Computed values

Formula	Case	Functional	Remark	Top optical phonon [cm-1]
chalcopyrite ZnSiN₂	+1% biaxial strain parallel to (110)	r2SCAN meta-GGA	without LO-TO splitting	878